{"compound": "Pt₂ThY", "space_group": "No. 38", "method": "DFT-r2SCAN", "E_form [eV atom⁻¹]": -1.35}
{"compound": "Bi₂AgNaS₄", "space_group": "No. 10", "method": "DFT-r2SCAN", "E_form [eV atom⁻¹]": -0.59}
{"compound": "ZnPdFe₂Mn₂", "space_group": "No. 8", "method": "DFT-r2SCAN", "E_form [eV atom⁻¹]": -0.10}
{"compound": "Hg₃S₂", "space_group": "No. 2", "method": "HSE06+D3", "E_form [eV atom⁻¹]": -0.17}
{"compound": "PtAlSi", "space_group": "F-43m", "method": "DFT-r2SCAN", "E_form [eV atom⁻¹]": -0.80}
{"compound": "ZnRh₆CrC", "space_group": "No. 216", "method": "DFT-PBE", "E_form [eV atom⁻¹]": -0.09}
{"compound": "CoNiBi₂O₆", "space_group": "No. 107", "method": "r²SCAN+U", "E_form [eV atom⁻¹]": -1.14}
{"compound": "4Hb-tantalum diselenide", "method": "DFT-PBE", "E_form [eV atom⁻¹]": -0.81}
{"compound": "CmTaO₄", "space_group": "No. 15", "method": "DFT-r2SCAN", "E_form [eV atom⁻¹]": -3.42}
{"compound": "Fe₄TlS₄", "space_group": "No. 139", "method": "r²SCAN+rVV10", "E_form [eV atom⁻¹]": -0.45}
{"compound": "P₂H₂I₃Cl", "space_group": "No. 1", "method": "r²SCAN+D4", "E_form [eV atom⁻¹]": -0.18}
{"compound": "TlFe(SeO4)2", "space_group": "P321", "method": "DFT-r2SCAN", "E_form [eV atom⁻¹]": -0.90}
{"compound": "CrW₃B₂", "space_group": "No. 42", "system": "nonmagnetic calculation", "method": "DFT-r2SCAN", "E_form [eV atom⁻¹]": -0.22}
{"compound": "PdRe₃Si₄", "space_group": "No. 146", "method": "DFT-r2SCAN", "E_form [eV atom⁻¹]": -0.29}
{"compound": "half-Heusler LiInSn", "space_group": "F-43m", "method": "DFT-PBEsol", "E_form [eV atom⁻¹]": -0.23}
{"compound": "Ba2UVO6", "space_group": "Fm-3m", "method": "DFT-r2SCAN", "E_form [eV atom⁻¹]": -3.29}
{"compound": "cesium chlorochromate", "space_group": "No. 160", "method": "DFT-PBE", "E_form [eV atom⁻¹]": -1.77}
{"compound": "UIrGe", "space_group": "P-62m", "method": "DFT-r2SCAN", "E_form [eV atom⁻¹]": -0.72}
{"compound": "Mg3FeGe2", "space_group": "Cmmm", "method": "DFT-PBE", "E_form [eV atom⁻¹]": -0.04}
{"compound": "HgAg₂S₂", "space_group": "No. 14", "method": "r²SCAN+rVV10", "E_form [eV atom⁻¹]": -0.11}
{"compound": "Hf₂CuNaSe₅", "space_group": "No. 63", "method": "r²SCAN+rVV10", "E_form [eV atom⁻¹]": -1.33}
{"compound": "MnPb₂Te₂I₂", "space_group": "No. 166", "method": "r²SCAN+rVV10", "E_form [eV atom⁻¹]": -0.57}
{"compound": "Os3C4O4I8", "space_group": "C2/m", "method": "r²SCAN+D3", "E_form [eV atom⁻¹]": -0.36}
{"compound": "wolframite-type nickel molybdate", "method": "DFT-r2SCAN", "E_form [eV atom⁻¹]": -1.84, "lab value": "NiMoO4 (C2/m): formation enthalpy -251.3 kcal/mol, or -1.816 eV/atom (298 K)"}